We ran r2SCAN-D4/SMD//B3LYP-D4 with no outer waters on the aqueous conversion of [Mn(C2HO4)(H2O)4]⁺ (octahedral, sextet, ligand bound by 2 carboxyl O, protonated at carboxyl O) to [Mn(C2HO4)(H2O)5]⁺ (octahedral, sextet, ligand bound by 1 carboxyl O, protonated at carboxyl O) (balanced by liquid water; ligand, in any protonation state: oxalate) (remark: not checked against measurements) and found that its standard Gibbs energy change (ΔG°, 25 °C) is 1.9 kJ mol⁻¹.

We ran RPBE//r2SCAN+rVV10 on the reaction H* → H(g) (desorption of a radical) at a surface In atom on H-covered InN(0001) (H on three top atoms in four, 1.30 nm² cell) (remark: not checked against measurements) and found that its desorption energy is 2.33 eV.

When a Se_{Si}-Te_{Si} pair in Si (minimum-energy configuration at every charge state) is calculated with DFT (r2SCAN), the relaxation volume at charge +1, Fermi level at the top of the valence band is 17.8 Å^3, the relaxation volume (charge state +1, electron reservoir at the CBM) is 15.0 Å^3, the linear strain dependence of the formation energy under in-plane biaxial tension on (001), defect charge +1, Fermi level pinned at the valence band edge is -136 meV/%, the dE_f/dε for uniaxial stress ∥ [110] (ε > 0 in tension, q = +1, EF = E_VBM, min. over orientations) is -90 meV/% and the formation energy change per unit tensile strain under [110] uniaxial stress, highest value over orientations, q = +1, EF at the valence band maximum is -38 meV/%.

When the wet-etch step in which aqueous F⁻ breaks the Sc-N bond of the ScN cluster model Sc(OH)F(H₂O)-NHSc(OH)₂(H₂O) (explicit solvation by 3 further H2O, 1 mol dm⁻³ etchant, mechanism in which the metal first coordinates the new ligand) is calculated with PBE0-D3(BJ)/SMD//B3LYP-D4 (remark: this method missed its lab check; includes the metal's uptake of water; the metal may hold too few waters; forms with a further bridge, which can be much lower, were left out), the relative Gibbs energy of the pre-reactive complex (25 °C, separated reactants as zero) is -41.1 kJ mol⁻¹, the activation free energy from the separated reactants to the first transition state (Sc–F bond formation) at 25 °C is -5.7 kJ mol⁻¹, the ΔG(separated reactants → intermediate) at 25 °C, with the bond still intact and a new ligand other than water on the metal is -68.2 kJ mol⁻¹, the Gibbs free energy of TS2 (Sc–N bond cleavage with H transfer) relative to the separated reactants at 25 °C is -17.0 kJ mol⁻¹ and the ΔGPC relative to isolated reactants (T = 25 °C) is -125.0 kJ mol⁻¹.

When a Si_{Zr}-Si_{Zr} pair in monoclinic ZrO₂ (space group P2₁/c, monoclinic) (charge +1, spin 1/2, about C1 symmetry, nucleus: Si with 6 O at 1.77 to 1.90 Å, part of the defect, 5.01 Å from the atom with the most spin) is calculated with r2SCAN on HSE06 geometries (remark: the isotropic part lacks core polarization), the isotropic hyperfine interaction with the ²⁹Si nucleus is -0.09 MHz and the ²⁹Si anisotropic hyperfine parameter b (with A∥ = a + 2b) is -0.23 MHz.

We ran r2SCAN on r2SCAN+rVV10 geometries on the reaction Hf-O + H2 → Hf-H + H-O of one molecule with one Hf-O bond in amorphous phase of Hf₂Si₂O₅N₂ (minimum encountered when sampling such bonds) (remark: the same calculation in r2SCAN+rVV10 missed its lab check on reaction energies; a learned potential made the glass; the search is unsure in glasses with a metal) and found that its energy of reaction from the separated gas molecule and glass, negative when energetically favored is -0.14 eV.

We ran hybrid DFT (HSE06) on interstitial O atom in a TiN(001)/amorphous Al₂O₃/TiN(001) structure with 5.2 O/nm² added (distance 3.6 Å to the electrode's outermost atomic plane, interface 1, in the a-Al₂O₃ layer, 8.6×10¹³ cm⁻²) (remark: one site in one model; includes another atom's leaving its site; includes a wider rearrangement of the stack; only one void was searched; not checked against measurements) and found that its E_f(EF,electrode) relative to molecular O₂ is -1.70 eV.

When a Ga atom (with a share of the trapped electrons; neighbours O at 1.90, 1.91 and 1.92 Å; H at 2.17 Å; nearest metal Ga at 2.38 Å; 1.44 Å from the defect) at an O vacancy holding one H (charge -1; as H on metal; the missing O was bonded to 1 In and 2 Ga; nearest metals Ga at 1.4 Å, Ga at 1.6 Å, In at 2.4 Å, Ga at 2.8 Å and Ga at 3.4 Å) in amorphous oxide of In and Ga in the atomic ratio 1:5 is calculated with HSE06 ΔSCF on r2SCAN geometries (remark: not checked against measurements; a learned potential made the glass; metals trap two of the electrons, and in HSE06 such forms are almost never as stable as charge +1; without the cell's charged background, about 0.2 eV higher per unit of positive charge), the ΔBE(Ga 2p) relative to the Ga mean in the defect-free film is -0.62 eV.

When a Hf atom (bonded to 7 O at 2.02 to 2.71 Å; bonded to the added O; 1.6 Å into the amorphous HfO2 from the interface) at interstitial O (charge 0; 1.8 Å into the amorphous HfO2 from the interface) in a stack of amorphous HfO2 on amorphous SiO2 is calculated with PBEsol ΔSCF on HSE06 geometries (remark: atoms' shifts narrowly missed their lab check; one small model of the interface; includes a wider rearrangement of the stack; atoms move off their sites; the frozen core made Hf's shifts 21% too large in test molecules), the Hf 4f binding energy shift relative to the average inside the defect-free amorphous HfO₂ is -0.03 eV, the initial-state contribution to the Hf 4f core-level shift relative to the mean line position inside defect-free amorphous HfO₂ is -0.12 eV and the Hf 4f CLS, screening part (ref. mean line inside defect-free a-HfO₂) is 0.09 eV.

When an O atom (bonded to 2 In and 2 Zn; 3.39 Å from the defect) at two interstitial H from a split H2 (charge 0; as one H on metal and a hydroxyl; the metals nearest to either H are Zn at 1.6 Å, Zn at 2.4 Å, In at 2.5 Å, Zn at 2.6 Å and In at 2.7 Å) in amorphous oxide of In and Zn in the atomic ratio 2:1 is calculated with DFT (r2SCAN) (remark: not checked against measurements; a learned potential made the glass; with the core hole its sign may differ), the O 1s binding energy shift without final-state effects, relative to the O average in the defect-free film is -0.21 eV and the change in the atom's initial-state O 1s binding energy on introducing the defect is -0.10 eV.

We ran DFT (r2SCAN) on an O vacancy with added 2 H near the interface of HfO2 on Si(001) (1.1 Å into the amorphous HfO2 from interface 1, the upper (001) face of Si against HfO2) (remark: one site in one model; not checked against measurements) and found that its energy of passivation with H₂ molecules as the source or sink of atoms (EF midway between the Si VBM and CBM, negative if exothermic) is -0.66 eV.

We ran rev-vdW-DF2 on the reaction Rh(cod)(Cp)* → Rh(cyclo[CH2CH2CHCHCH2CHCHCH])(Cp)* + H* on Rh(211) precovered with 7.9 NH per nm² (1.78 nm² cell, cod: 1,5-cyclooctadiene) (remark: this method missed its lab check on clean surfaces' barriers; any barrier to entering the layer is left out) and found that its transition-state energy referenced to the vapor-phase reactant is 0.23 eV.